Calculated properties

formula & case & method & remark & Huang Rhys factor (charge +1, from the geometry of charge 0) & effective phonon energy (charge +1, along the +1/0 configuration coordinate) [meV] & Huang Rhys factor (charge 0, from the geometry of charge +1) & effective phonon energy (charge 0, along the +1/0 configuration coordinate) [meV] & emission width at 0 K (electron capture at charge +1) [eV] \\
\hline
low quartz (silicon dioxide) & complex formed by C at the O position and an interstitial K atom ($\mathrm{C_{O}}$–$\mathrm{K_{i}}$), net spin moment: 2 μB for charge +1, 1 μB for charge 0, metastable defect configuration for charge +1 & DD-r2SCAN & one vibration describes it poorly; such values missed their lab check & 89 & 27 & 32 & 36 & 0.50 \\